First-principles data

Task: estimate the PBEsol on HSE06 geometries result for Ca at the Hf position paired with F at the O position (Ca(Hf)–F(O)) in m-HfO₂ (charge 0, spin 1/2, on the O site with 3 Hf at a mean 2.08 Å, about C1 symmetry, nucleus: Hf with 7 O at 2.02 to 2.34 Å, 2.04 Å from the atom with the most spin) (remark: this charge is never the stable one).
Answer: Voronoi atomic spin population ρ -0.011 electrons